According to r²SCAN+rVV10 + spin-orbit coupling, substitutional defect (CN)_Se in an unsupported 2H-MoSe2 monolayer (remark: such values missed their lab check) has a transition level above valence band (+1/0) of 0.61 eV, a transition level below conduction band (+1/0) of 0.85 eV, a transition level relative to the vacuum level (+1/0) of -4.87 eV, a transition level above valence band (0/-1) of 1.37 eV, a transition level below conduction band (0/-1) of 0.09 eV and a transition level relative to the vacuum level (0/-1) of -4.11 eV.
At the DD-r²SCAN level, the Ga_Zn–N_O complex in indium gallium zinc oxide (P2/m) (cation-ordered supercell, global-minimum configuration found per charge state) (remark: the supercell may bias an open shell's anisotropy; not checked against measurements) shows a slope of the formation energy with tensile biaxial strain in the (001) plane (charge +1, Fermi level at the valence band top) of 99 meV/% and a slope of the formation energy with tensile strain under uniaxial stress along [100] (charge +1, Fermi level at the valence band top) of 28 meV/%.
At the r²SCAN+rVV10//rev-vdW-DF2 level, PF3 on Rh(111) (remark: the same calculation in rev-vdW-DF2 missed its lab check; the slab's lower magnetic state isn't used) shows an adsorption energy (negative if bound) of -2.28 eV and a formation energy (against HF(g), PH3(g) and H2(g)) of -3.67 eV.
At the r²SCAN+rVV10 level, a gain peak (mostly the bend of NH bonded to two Si) in the infrared difference spectrum (after less before, reacting groups only, field normal to the surface, 20 cm-1 line width) of the step N-H* + SiMe3(NMe2) → N-SiMe2(NMe2)* + CH4 on β-Si3N4(0001) with NH2 and NH coverages of 6.0 and 6.0 nm⁻² (lateral cell size 1.5 nm²) (remark: not checked against measurements; the product may have lower forms) shows an infrared intensity gained (per cell, as that of one line of the same height) of 90 km/mol.
At the r²SCAN+rVV10 level, Al0.67Sc0.33N (wurtzite), Y content 8.33% of cation sites (film orientation (0001), biaxial strain +2%, one Al28Sc16Y4N48 SQS, switching path: uniform, via layered hexagonal) shows a spontaneous polarization (half the charge switched along c) of 86.0 μC/cm², a mean travel of the anions relative to the cations of 0.837 Å and an effective charge of an anion over its travel of -3.11 e.
At the ωB97X-D3(BJ) level, gaseous InHF⁺ (singlet, cation of: fluorohydridoindium) shows a In-H distance of 1.636 Å, a In-F distance of 1.854 Å and a F-In-H angle of 180 degrees.
According to RPBE, N at the Σ11 (332)[1-10] symmetric tilt grain boundary of fcc Cu (solute coverage of one atom per 1.20 nm²) (remark: the same calculation in r2SCAN missed its lab check) has a segregation energy from an interstitial site in bulk Cu (negative if bound) (most stable site) of -0.50 eV.
At the optB88-vdW//rev-vdW-DF2 level, H2O adsorbed on Ir(111) precovered with 13.6 F per nm² (1.03 nm² cell) (remark: the same calculation in rev-vdW-DF2 missed its lab check on clean surfaces) shows an adsorption energy (negative if bound) of -2.00 eV and a change in adsorption energy from the clean surface (positive if weaker) of -1.48 eV.
At the PBEsol level, polar orthorhombic (Pca21) Hf0.5Zr0.5O2 with Ti on 6.25% of the cation sites (clamped to the polar phase's (001) plane at -3% biaxial strain, in its own lowest orientation, one quasi-random Hf15Zr15Ti2O64 cell) (remark: not checked against measurements) shows an energy relative to the polar Pca21 film of -59.1 meV per formula unit.
According to r²SCAN+rVV10, the reaction 1/2 F2(g) → F(surface) on AlN (10-10) surface, bare before adsorption, with 19.4 × 10¹⁴ F atoms/cm² adsorbed (lateral cell area of 0.93 nm²) (remark: not checked against measurements; a rebuilt layer, which a real surface needn't reach) has a mean reaction energy (from zero up to this coverage) of -3.94 eV and a mean reaction energy (from 13.0 per nm² up to this coverage) of -3.66 eV.
According to HSE06 on r²SCAN geometries, an O atom (bonded to 2 In and 1 Zn; 3.05 Å from the defect) at interstitial H (charge +1; as a hydroxyl; nearest metals Zn at 2.6 Å, In at 2.6 Å, In at 2.6 Å, Zn at 3.0 Å and Ga at 3.0 Å) in amorphous indium gallium zinc oxide with an atomic ratio of In:Ga:Zn = 2:1:1 (remark: such values missed their lab check; a learned potential made the glass) has a quadrupole coupling C_Q of ¹⁷O of 5.72 MHz.
According to HSE06+rVV10 on r²SCAN+rVV10 geometries, Pt/1H-MoSe2 free-standing monolayer with one Se2 double vacancy, both Se atoms of a column removed (one Pt atom) (remark: the same calculation in r2SCAN+rVV10 missed its lab check; the top is a crossing of two electronic states) has an energy relative to the free atom (at the transition state for passing through) of -4.06 eV and an energy relative to an adatom on the pristine sheet (at the transition state for passing through) of -1.23 eV.
At the B3LYP-D4/C-PCM level, the second transition state in the aqueous cleavage of the Si-Si bond of Si(SiH3)F2-SiH3 (a cluster model of silicon) by water (helped by H3PO4) (3 further explicit waters, etchant at 1 mol/L, associative path; at this point: Si-Si breaks and 2 H transfers) shows a Si-Si distance (bond to the leaving group) of 3.416 Å and a magnitude of the imaginary frequency of 102 cm-1.
At the B2GP-PLYP-D3(BJ)//ωB97X-D3(BJ) level, gas-phase formation of a rearranged O2CH⁺ ion via e⁻ + Rh(O2CH)2 → Rh(O2CH) + O2CH⁺ + 2e⁻ (remark: not checked against measurements) shows a thermochemical threshold energy at 0 K of 11.38 eV.
At the HSE06 level, the Al_In defect in bixbyite diindium trioxide (Ia-3) (In(S6) site, q = +2) (remark: rough, as an atom is too loosely held to be harmonic) shows a stretching force constant between Al and O (the nearest O) of 8.1 eV/Å², a stretching force constant between Al and O (the 2nd nearest O) of 7.3 eV/Å², a stretching force constant between Al and O (the 3rd nearest O) of 9.3 eV/Å², a stretching force constant between Al and O (the 4th nearest O) of 0.1 eV/Å², a stretching force constant between Al and O (the 5th nearest O) of -0.7 eV/Å² and a stretching force constant between Al and O (the 6th nearest O) of -0.4 eV/Å².
At the ωB97X-D3(BJ) level, the gas-phase protolysis MoO2I2 + N2H4 → MoO2(NH2NH)I + HI shows a Mo-I distance (reacting bond in the first reactant) of 2.57 Å, a Mo-I Mayer bond order (reacting bond in the first reactant) of 1.12, a Hirshfeld charge on the Mo in the first reactant of 0.75 e, a H-N distance (reacting bond in the second reactant) of 1.02 Å and a H-N Mayer bond order (reacting bond in the second reactant) of 0.99.
According to r²SCAN+rVV10, tetragonal (P42/nmc) ZrO2 with Gd on 3.12% of the cation sites, Sc on 3.12% of the cation sites and compensating vacancies on 1.56% of the O sites (stress-free, one quasi-random Zr30GdScO63 cell) (remark: not checked against measurements; 4f levels left out) has a calculated band gap (counting any defect levels) of 4.47 eV.
According to r²SCAN-D4/SMD//B3LYP-D4, the aqueous cleavage of the Si-Ge bond of SiH2F-GeH3 (a cluster model of SiGe) by F⁻ (3 further explicit waters, etchant at 1 mol/L, associative path) (remark: this method missed its lab check) has a Gibbs energy of the product complex relative to the separated reactants (25 °C) of -85.9 kJ/mol.
According to rev-vdW-DF2, bond scission in CHC* to give CH* and a carbon adatom on Ru(0001) with a pre-existing iodine adlayer of 5.9 atoms per nm² (simulation cell of 1.02 nm² in the surface plane) has a C-C distance in the transition state (breaking bond) of 1.98 Å, a magnitude of the transition state's imaginary frequency (rigid slab) of 447 cm-1, a net Bader charge on the adsorbate in the transition state of -0.83 e and a zero-point correction to the forward barrier of -0.05 eV.
At the HSE06 on r²SCAN+rVV10 geometries level, a Ga2S3 monolayer (α-In2Se3 prototype) (subjected to +2% biaxial strain, after structural optimization of a polar input geometry, tetracoordinate metal beneath hexacoordinate metal) (remark: not checked against measurements) shows an out-of-plane 2D polarization (positive upward) of -14.16 pC/m and an electrostatic potential step (vacuum above minus below) of -1.599 V.
According to r²SCAN-D4/SMD//B3LYP-D4, the aqueous cleavage of the Si-N bond of Si(NHSiH3)3-NH2 (a cluster model of silicon nitride) by HF2⁻ with NH4⁺ (3 further explicit waters, etchant at 1 mol/L, its parts already together, associative path) (remark: this method missed its lab check; the change with temperature is unreliable; ωB97M-V's Si-N barriers are far below those from measured etch rates) has a log10 of the Eyring rate per bond in s⁻¹ (80 °C, 1 mol/L of preassociated etchant) of 7.4.
According to LAK on r²SCAN geometries, a Zn atom (bonded to 4 O at 1.92 to 2.10 Å) in amorphous Ga-Zn oxide (Ga:Zn = 1:5) (defect-free, quenched sample 2) (remark: such values missed their lab check; a learned potential made the glass) has a quadrupole coupling C_Q of ⁶⁷Zn of 23.9 MHz.
According to r²SCAN+rVV10, tetragonal (P42/nmc) HfO2:Gd with Gd at a cation-site fraction of 6.25% and compensating V_O at an O-site fraction of 1.56% (Hf30Gd2O63 SQS supercell, one configuration, matched to the polar phase's (001) plane at -2% biaxial strain, own lowest-energy orientation) (remark: not checked against measurements) has a shortest edge of the pseudocubic cell of 4.936 Å, a middle edge of the pseudocubic cell of 5.124 Å and a longest edge of the pseudocubic cell of 5.146 Å.
At the RPBE//r²SCAN+rVV10 level, the reaction O-H* + SiMe3Cl + pyridine → O-SiMe3* + pyridine·HCl (first ligand exchange) on α-cristobalite SiO2(101) with 4.9 single Si-OH groups per nm² (1.63 nm² slab cell) (remark: not checked against measurements) shows a co-adsorption energy of both molecules before reaction (negative if bound) of -0.14 eV, a reaction energy (from the separated reactants to the separated products) of -0.22 eV, a reaction energy (from the separated reactants to the separated products, at the best site found) of -0.19 eV, a reaction energy (from the separated reactants to the adsorbed products, before desorption) of 0.35 eV and a desorption energy of the gaseous product of -0.57 eV.
According to r²SCAN+rVV10, Al0.75Sc0.25N (wurtzite), Y content 8.33% of cation sites (zero pressure, one Al32Sc12Y4N48 SQS) (remark: not checked against measurements) has a lattice constant a of 3.284 Å and a lattice constant c of 5.031 Å.
According to LDA, a bilayer of MoSSe (Se-Mo-S from the bottom) on MoSSe (S-Mo-Se from the bottom) sliding from AbA BaB to AbA CbC stacking (bottom-up stacking notation, uppercase anions) (remark: not checked against measurements) has a lattice constant (fixed at the lone layer's) of 3.182 Å, a sliding barrier (out of AbA BaB stacking) of 41.38 meV per unit cell, a sliding barrier per area (out of AbA BaB stacking) of 4.721 meV/Å², a sliding barrier (out of AbA CbC stacking) of 0.94 meV per unit cell and a peak interlayer shear stress (out of AbA BaB stacking) of 915 MPa.
At the transition-state theory on rev-vdW-DF2//r²SCAN+rVV10 (no better than guessing on published processes) level, the initial uptake of (1-ethyl-1,4-cyclohexadiene)(ethylbenzene)ruthenium with no inhibitor on uncovered Ru(0001) vs. AlN(0001) with fractional coverages of 0.75 for NH2 and 0.25 for NH3 on the outermost Al sites (gas-phase precursor at a pressure of 10 Pa) (remark: this method missed its lab check on sticking probabilities; first steps on ideal surfaces, not a film's selectivity; this approach missed its lab check on selectivity; uptake on AlN is rough; uptake on Ru(0001) may be too high) shows a log10 of the uptake rate on Ru(0001) over that on AlN (150 °C) of 25.7, a log10 of the uptake rate on Ru(0001) over that on AlN (250 °C) of 22.3 and a log10 of the uptake rate on Ru(0001) over that on AlN (350 °C) of 19.9.
According to rev-vdW-DF2, the reaction Al(CH3)2(Cp)* → Al(CH3)2* + (Cp)* on Al-terminated Al3Ta(110) (remark: this method missed its lab check; the barrier may be far too high, as the path may not begin at the reactant's lowest pose) has an activation barrier from the adsorbed reactant of 0.39 eV and an energy of the transition state relative to the gas-phase reactant of -1.14 eV.
At the r²SCAN+rVV10 level, ZnO (wurtzite), Be content 25% of cation sites ((0001)-oriented film at +2% biaxial strain, single Zn36Be12O48 special quasirandom structure) (remark: this method missed its lab check) shows an optical permittivity perpendicular to c of 3.91 and an optical permittivity along c of 3.94.
According to HSE06, the P_Hf defect in monoclinic hafnium(IV) oxide (charge 0, spin 1/2, about C1 symmetry, nucleus: O with 1 P at 1.57 Å and 2 Hf at 2.22 to 2.26 Å, 1.57 Å from the atom with the most spin) (remark: this charge is never the stable one) has a net p spin on the atom (in its PAW sphere) of 0.077 electrons.
According to transition-state theory on r²SCAN+rVV10, the reaction O-H* + Hf(OiPr)4 → O-Hf(OiPr)3* + iPrOH (Hf(OiPr)4 = tetraisopropoxohafnium) on wurtzite CoO(0001) with 5.7 bridging OH per nm² (a model of native cobalt oxide) (A = 1.40 nm², P = 10 Pa) (remark: this method missed its lab check on sticking probabilities; includes a rearrangement of the surface) has a Arrhenius activation energy of the reaction from the adsorbed state (250 °C) of 0.40 eV, a log10 of the prefactor of the reaction from the adsorbed state in s⁻¹ (250 °C) of 13.1 and a log10 of the rate constant of the reaction from the adsorbed state in s⁻¹ (250 °C) of 9.3.
At the LAK on r²SCAN geometries level, an In atom (bonded to 4 O; to 5 O without the defect; 2.38 Å from the defect) at an O vacancy (charge 0; the missing O was bonded to 3 In and 1 Zn; nearest metals In at 2.0 Å, In at 2.4 Å, Zn at 2.6 Å, In at 2.8 Å and Zn at 3.4 Å) in amorphous In-Zn-O with In:Zn = 1:1 (remark: such values missed their lab check, which had only other elements; a learned potential made the glass) shows a quadrupole coupling C_Q of ¹¹⁵In of 149 MHz.